DFT results

Si substituting for Al at a c-type threading screw dislocation (TSD) in AlN in P63mc (Burgers vector b = [0001], ξ ∥ [0001], most stable core structure found, defect spacing of 10.0 Å along the dislocation line) was studied in r²SCAN, where its distance from Si to its nearest atom (at the core, charge +1) equals 1.7 Å, its Löwdin charge of Si (at the core, charge +1) equals 1.46 e, its distance of its best site from the core's centre (charge +1) equals 2.7 Å and its excess Voronoi volume of its best site in the clean core (charge +1) equals -10.1 %. Within r²SCAN, Si substituting for Ti at the I2 intrinsic stacking fault on (0001) in Ti in P63/mmc (remark: this method probably overstates the magnetism) is found to have a distance from Si to its nearest atom (on the site nearest the fault plane) of 2.81 Å, a distance from Si to its nearest atom (far from the fault) of 2.791 Å and a relaxation volume (far from the fault) of -7.3 Å³. Within r²SCAN, Si on Ga's site at the Ga core of the 30° Shockley partial in GaAs in F-43m (Burgers vector 1/6⟨112⟩, line along ⟨110⟩, glide plane (111), core structure: glide set, with its core atoms paired along the line, one defect per 16.0 Å of line) is found to have a distance from Si to its nearest atom (in the bulk, charge +1) of 2.4 Å and a Löwdin charge of Si (in the bulk, charge +1) of 0.38 e. Within r²SCAN, Si_C antisite at the Si core of the Lomer edge dislocation in CSi in F-43m (Burgers vector 1/2⟨110⟩, line along ⟨110⟩, glide plane (001), core structure: 5/7 ring, one defect per 12.3 Å of line) (remark: the crystal between the cell's cores is strongly sheared) is found to have a distance from Si to its nearest atom (at the core, charge 0) of 2.25 Å, a Löwdin charge of Si (at the core, charge 0) of -0.20 e, a distance of its best site from the core's centre (charge 0) of 1.0 Å and an excess Voronoi volume of its best site in the clean core (charge 0) of 32.7 %. Within RPBE, substitutional Si (Fe site) at the 1/2⟨111⟩ dislocation of edge character in Fe in Im-3m (1/2⟨111⟩(110) slip system, dislocation line along ⟨112⟩, one defect every 7.0 Å along the dislocation) is found to have a distance from Si to its nearest atom (at the core) of 2.27 Å, a Löwdin charge of Si (at the core) of -0.69 e, a distance of its best site from the core's centre of 0.8 Å and an excess Voronoi volume of its best site in the clean core of -2.3 %. Within r²SCAN, Si_In at the P core of the 30° Shockley partial dislocation in InP in F-43m (Burgers vector 1/6⟨112⟩, line along ⟨110⟩, glide plane (111), core structure: glide set, with its core atoms paired along the line, one defect per 16.7 Å of line) is found to have a distance from Si to its nearest atom (at the core, charge +1) of 2.26 Å, a Löwdin charge of Si (at the core, charge +1) of 0.49 e, a distance of its best site from the core's centre (charge +1) of 6.5 Å and an excess Voronoi volume of its best site in the clean core (charge +1) of -2.6 %.